Computed values

- CrAl3Ca4SiBO14 [P1]: r²SCAN+U density 3.19 g/cm³, energy above competing phases 42 meV/atom
- Ti4NbN5 [I4/m]: r2SCAN density 6.04 g/cm³, energy above competing phases 39 meV/atom, cohesive energy 6.69 eV/atom, states at Fermi level 0.35 per eV per atom
- In4ZnMgGe2P8 [P-42m]: r2SCAN density 4.19 g/cm³, energy above competing phases 23 meV/atom, cohesive energy 3.32 eV/atom
- FeCoLi2O4 [P2/m]: r²SCAN+U density 4.67 g/cm³, energy above competing phases 37 meV/atom
- Mn3TiAs4 [P63/mmc]: r2SCAN density 6.17 g/cm³, energy above competing phases 43 meV/atom, cohesive energy 3.80 eV/atom, states at Fermi level 0.39 per eV per atom
- Y4As3Se [I4/mmm]: r2SCAN density 5.60 g/cm³, energy above competing phases 1 meV/atom, cohesive energy 5.38 eV/atom, states at Fermi level 0.21 per eV per atom
- Al2Sc2MgBaSi2O12 [C2]: r2SCAN density 3.66 g/cm³, cohesive energy 6.50 eV/atom
- Sc3LiSb4 [Pm-3m]: r2SCAN density 5.17 g/cm³, energy above competing phases 129 meV/atom, cohesive energy 3.82 eV/atom, states at Fermi level 0.47 per eV per atom
- PtFeKO4 [P-1]: r²SCAN+U density 5.78 g/cm³, energy above competing phases -21 meV/atom
- Al2Fe2SiTe2 [R-3m]: r2SCAN density 5.18 g/cm³, energy above competing phases 123 meV/atom, cohesive energy 3.96 eV/atom, states at Fermi level 0.22 per eV per atom
- Al2MgSiAs4 [I-42m]: r2SCAN density 3.64 g/cm³, energy above competing phases 8 meV/atom, cohesive energy 3.65 eV/atom
- Cd4TlO5 [R-3m]: r2SCAN density 8.95 g/cm³, cohesive energy 3.14 eV/atom, states at Fermi level 0.268 per eV per atom
- CaY5P2S4 [C2/m]: r2SCAN density 4.24 g/cm³, energy above competing phases 23 meV/atom, cohesive energy 5.64 eV/atom, states at Fermi level 0.31 per eV per atom
- Cu2BN [R3m]: r2SCAN density 5.39 g/cm³, energy above competing phases 244 meV/atom, cohesive energy 5.14 eV/atom, states at Fermi level 0.17 per eV per atom
- Sn6Tl2ThBa3 [P-3m1]: vdW-DF-cx density 7.47 g/cm³, energy above competing phases 80 meV/atom, states at Fermi level 0.162 per eV per atom
- LiBeP [P4/nmm]: r²SCAN+rVV10 density 2.01 g/cm³, energy above competing phases -127 meV/atom, cohesive energy 3.68 eV/atom; vs lab value: density = 1.98 g/cm³ (anti-PbFCl type)
- Co6V2NbTi3CaNaSb8 [Pm]: r2SCAN density 6.82 g/cm³, energy above competing phases 35 meV/atom, cohesive energy 4.21 eV/atom
- CoAlB2O6 [P2/c]: r2SCAN density 4.29 g/cm³, energy above competing phases 30 meV/atom, cohesive energy 6.19 eV/atom
- Bi3PbBa4O12 [R-3]: r2SCAN density 7.98 g/cm³, energy above competing phases 6 meV/atom, cohesive energy 4.57 eV/atom, states at Fermi level 0.10 per eV per atom
- 1T-platinum disulfide: r²SCAN+rVV10 density 7.68 g/cm³, energy above competing phases -100 meV/atom, cohesive energy 4.51 eV/atom; vs lab value: density = 7.85 g/cm³ (300 K), cohesive energy = 4.25 eV per atom (heats of formation)
- Hf2Zr2CuHg [P4/mmm]: r2SCAN density 10.92 g/cm³, energy above competing phases 8 meV/atom, cohesive energy 4.92 eV/atom, states at Fermi level 0.67 per eV per atom
- VCr3O6 [R3]: r²SCAN+U+rVV10 density 5.16 g/cm³, energy above competing phases 7 meV/atom
- Sc2LaBaTlSe2S4 [Cc]: r2SCAN density 5.04 g/cm³, energy above competing phases 51 meV/atom, cohesive energy 5.03 eV/atom
- C49 titanium disilicide: r2SCAN density 4.05 g/cm³, energy above competing phases -14 meV/atom, states at Fermi level 0.24 per eV per atom; vs lab value: density = 3.9 g/cm³ (C49)
- Ta5C4 [I4/m]: r2SCAN density 14.53 g/cm³, energy above competing phases 24 meV/atom, cohesive energy 8.50 eV/atom, states at Fermi level 0.31 per eV per atom
- magnesium pyroborate (Mg2B2O5) [P21/c]: r2SCAN density 2.92 g/cm³, energy above competing phases -17 meV/atom, cohesive energy 6.18 eV/atom; vs lab value: density = 2.91 g/cm³ (suanite, calculated from X-ray cell)
- Mg4CrS5 [C2/m]: r2SCAN density 2.96 g/cm³, energy above competing phases 42 meV/atom, cohesive energy 3.98 eV/atom
- Ta4Cu2O11 [C2221]: r²SCAN+U density 8.15 g/cm³, energy above competing phases 25 meV/atom
- Ag2VO6As [P-1]: r²SCAN+rVV10 density 5.72 g/cm³, energy above competing phases 11 meV/atom, cohesive energy 4.57 eV/atom
- Sn3PbSe4 [R3m]: r²SCAN+rVV10 density 6.64 g/cm³, energy above competing phases 36 meV/atom, cohesive energy 3.53 eV/atom
- CaMn(CO3)2 [P-3]: r²SCAN+U density 2.84 g/cm³, energy above competing phases 101 meV/atom; vs lab value: CaMn(CO3)2 (kutnohorite, R-3): density = 3.12 g/cm³
- stibnite antimony trisulfide: r²SCAN+rVV10 density 4.57 g/cm³, energy above competing phases -68 meV/atom, cohesive energy 3.28 eV/atom; vs lab value: density = 4.64 g/cm³ (288 to 298 K), cohesive energy = 3.12 eV per atom (heats of formation)